First-principles data

Crystal  Space group  System  Method  Remark  Result
CsLiTa2O6  Pmm2  -  MACE-MPA-0 (machine-learned potential)  doubtful: it relaxed to a cell whose proportions differ from the given one's by over 8%; without LO-TO splitting  highest zone-center phonon 874 cm⁻¹
GeTi2C2Sn  P3m1  -  PET-MAD-S 1.6 (machine-learned potential)  -  lowest optical phonon at the zone centre (negative if imaginary) 64.02 cm⁻¹
tetragonal ordered Cs0.5Rb0.5PbF3  P4/mmm  -  GGA-PBE  -  hole mass (harmonic mean over directions) 0.385 m_e
monoclinic ordered Sn0.75Ge0.25O  C2/m  at 1.5 GPa  GLLB-SC  -  hole mass (harmonic mean over directions) 1.288 m_e